{"formula": "monoclinic Al₃BaMg₉", "sg": "C2/m", "xc": "DFT-r2SCAN", "imaginary part of the interband dielectric function at 0.5 eV": 107, "imaginary part of the interband dielectric function at 0.75 eV": 88, "imaginary part of the interband dielectric function at 1 eV": 65, "imaginary part of the interband dielectric function at 1.25 eV": 51, "imaginary part of the interband dielectric function at 1.5 eV": 42, "imaginary part of the interband dielectric function at 2 eV": 21}
{"formula": "Ni3B", "sg": "Cmcm", "xc": "DFT-r2SCAN", "imaginary part of the interband dielectric function at 3 eV": 10, "imaginary part of the interband dielectric function at 5 eV": 6.4}
{"formula": "cubic PdYb", "sg": "Pm3̄m", "xc": "DFT-r2SCAN", "imaginary part of the interband dielectric function at 0.5 eV": 62, "imaginary part of the interband dielectric function at 0.75 eV": 53, "imaginary part of the interband dielectric function at 1 eV": 38, "imaginary part of the interband dielectric function at 1.25 eV": 34, "imaginary part of the interband dielectric function at 1.5 eV": 24, "imaginary part of the interband dielectric function at 2 eV": 10}
{"formula": "hexagonal AlGeN₂Sc₄", "sg": "P6̄m2", "xc": "DFT-r2SCAN", "imaginary part of the interband dielectric function at 0.5 eV": 28, "imaginary part of the interband dielectric function at 0.75 eV": 25, "imaginary part of the interband dielectric function at 1 eV": 28, "imaginary part of the interband dielectric function at 1.25 eV": 33, "imaginary part of the interband dielectric function at 1.5 eV": 17, "imaginary part of the interband dielectric function at 2 eV": 11}
{"formula": "Sr2Ag3Al4Sn", "sg": "P-4m2", "xc": "DFT-r2SCAN", "imaginary part of the interband dielectric function at 3 eV": 12, "imaginary part of the interband dielectric function at 5 eV": 4.6}
{"formula": "ScAgZn14", "sg": "Amm2", "xc": "DFT-r2SCAN", "imaginary part of the interband dielectric function at 3 eV": 12, "imaginary part of the interband dielectric function at 5 eV": 3.0}
{"formula": "tetragonal Ga₄Mg₅Pd", "sg": "P4/mmm", "xc": "DFT-r2SCAN", "imaginary part of the interband dielectric function at 3 eV": 13, "imaginary part of the interband dielectric function at 5 eV": 2.2}
{"formula": "tetragonal AgLaSc₂", "sg": "P4mm", "xc": "DFT-r2SCAN", "imaginary part of the interband dielectric function at 3 eV": 8.5, "imaginary part of the interband dielectric function at 5 eV": 4.5}